DFT results

Ba4TiSn3S12 (#107) by PBEsol (remark: doubtful: the cell and its end members may not have kept one structure) -> energy of mixing from BaTiS3 and BaSnS3 in the P4mm structure 28.78 meV/atom